Calculated properties

Q: What does r2SCAN meta-GGA give for the Zr-Al-Sn compound Zr6AlSn [P4/mmm, no. 123]?
A: The shortest Zr–Al bond length is 3.08 angstrom, the minimum Zr–Zr interatomic distance is 3.08 angstrom and the shortest Zr–Sn bond length is 3.09 angstrom.

Task: estimate the r²SCAN+rVV10 result for La6AsSe3S2 [C2/m, no. 12].
Answer: width of the hyperbolic region 0.00 eV and average interband dielectric loss factor ε″ over the 800–2500 nm band 12

Task: estimate the r2SCAN meta-GGA result for the U-Pd-Pt compound UPdPt6 [P4/mmm, no. 123].
Answer: U spin moment magnitude (with SOC) 0.39 μ_B

Task: estimate the r²SCAN+rVV10 shifted to the HSE06 gap result for AgBrCl6 [P-1, no. 2].
Answer: n (λ = 589 nm, E at 43° to a) 2.21, refractive index at 589 nm in a direction 38° from the b axis 2.04 and RI at 589 nm (30° from the c axis) 3.22

Q: What does r2SCAN meta-GGA give for the magnesium rhodium germanide Mg3Rh4Ge [I4/mmm, no. 139]?
A: The CIE L* is 78, the CIE a* is -1, the b* value is 2 and the CIE 1976 a,b chroma is 3.

Q: What does r2SCAN meta-GGA give for the Ca-La-Ni compound CaLaNi2 [Amm2, no. 38]?
A: The abs(CQ) for La is 20.6 MHz and the highest nuclear quadrupole resonance frequency of lanthanum is 4.33 MHz.

Task: estimate the r2SCAN meta-GGA result for the W-Rh-Pt compound W2RhPt2 [C2/m, no. 12].
Answer: avg. Bader vol. (W) 13.9 Å3, avg. Bader vol. (Rh) 14.6 Å3 and avg. Bader vol. (Pt) 16.4 Å3

Task: estimate the r²SCAN+rVV10 shifted to the HSE06 gap result for diantimony trioxide [C2/m, no. 12].
Answer: n (λ = 589 nm, E at 27° to a) 2.10, index of refraction for b-polarized light (589 nm) 2.36 and RI at 589 nm (62° from the c axis) 2.67
Experiment gives Sb2O3 (phase not stated) a refractive index of 2.29 (at 589 nm, cation coordination 6, mean if anisotropic).

Q: What does r²SCAN+rVV10 give for WO2Br2 [Cc]?
A: The ΔE_hull is 0.0 meV atom⁻¹, the crystal binding energy relative to isolated atoms is 4.97 eV atom⁻¹, the density is 5.63 g/cm3 and the SOC-corrected formation energy is -1.548 eV atom⁻¹.
In experiments on WO2Br2 (phase not stated), the formation enthalpy is -170.3 kcal/mol (298 K).

Task: estimate the r2SCAN meta-GGA result for the Ca-Co-Zn compound CaCoZn3 [Cmcm, no. 63].
Answer: Vzz(Ca) -2.53 ×10²¹ V/m², EFG asymmetry parameter η at the Ca site 0.11, abs(CQ) for Ca 2.49 MHz, highest nuclear quadrupole resonance frequency of calcium 0.533 MHz, Vzz(Co) 1.12 ×10²¹ V/m² and EFG asymmetry parameter η at the Co site 0.92

Task: estimate the r2SCAN meta-GGA result for Sc4PdCu2Ag [R-3m].
Answer: interband contribution to ε2 at 0.5 eV 71, interband contribution to ε2 at 0.75 eV 20, interband contribution to ε2 at 1 eV 9.9, interband contribution to ε2 at 1.25 eV 5.5, interband contribution to ε2 at 1.5 eV 6.7 and interband contribution to ε2 at 2 eV 6.1

Task: estimate the r2SCAN meta-GGA result for CaRh2GaGe [I4mm].
Answer: avg. Bader vol. (Ca) 13.7 Å3, avg. Bader vol. (Rh) 20.5 Å3, avg. Bader vol. (Ga) 16.7 Å3 and avg. Bader vol. (Ge) 18.6 Å3

Q: What does r2SCAN meta-GGA give for the lanthanum platinum germanide La2PtGe6 [C2/m, no. 12]?
A: The germanium 4s occupation number per atom is 1.4, the occupied Ge 4s band center relative to the Fermi level is -8.65 eV, the germanium 4p occupation number per atom is 2.7 and the occupied Ge 4p band center relative to the Fermi level is -3.20 eV.

Q: What does r²SCAN shifted to the HSE06 gap give for the bismuth gold oxide BiAuO2 [P63/mmc, no. 194]?
A: The n(0) is 2.45, the high-frequency dielectric constant is 5.98, the index of refraction at 589 nm is 2.60, the optical birefringence (λ → ∞) is 0.149, the Δn(589 nm) is 0.220 and the direct optical absorption onset E_onset at 1 μm⁻¹ is 2.79 eV.

Task: estimate the r2SCAN meta-GGA result for the Ta-Nb-Cr-Ru compound TaNbCrRu [F-43m, no. 216].
Answer: interband contribution to ε2 at 3 eV 27 and interband contribution to ε2 at 5 eV 18

Task: estimate the r2SCAN meta-GGA result for the hafnium vanadium germanide HfVGe [P4/nmm, no. 129] (remark: metallic, and in good metals electrons carry most of the heat).
Answer: electronic contribution to the thermal conductivity at room temperature (Wiedemann–Franz law) 46 W m⁻¹ K⁻¹, B/G 1.74, longitudinal sound velocity vL 5.07 km/s, transverse sound velocity 2.89 km/s, mean acoustic wave velocity 3.21 km/s, TD 376 K and κph,min 0.93 W m⁻¹ K⁻¹